DFT results

4-layer-thick WSe$_{2}$ sheet with an AbA-BcB-CaC-AbA stacking arrangement, planes listed from the bottom, A/B/C for anions, vertical displacement field given as D/ε0, positive values point upward, coordinates frozen, lower vacuum potential subtracted from upper, not counting the external field's own drop by rev-vdW-DF2 (remark: not checked against measurements) -> electrostatic potential jump at a displacement field of -2 V/nm -4706.0 mV, electrostatic potential jump at a displacement field of -1 V/nm -2428.8 mV, electrostatic potential jump at a displacement field of -0.4 V/nm -1067.9 mV, electrostatic potential jump at a displacement field of 0 V/nm -160.5 mV, electrostatic potential jump at a displacement field of 0.4 V/nm 746.9 mV, electrostatic potential jump at a displacement field of 1 V/nm 2107.8 mV